According to PET-OMAD-S (machine-learned potential), MgAlGaS2Se2 (P1, No. 1) has a mixing energy relative to MgGa2S2Se2 and MgAl2S2Se2 in the P1 structure of -0.493 meV/atom.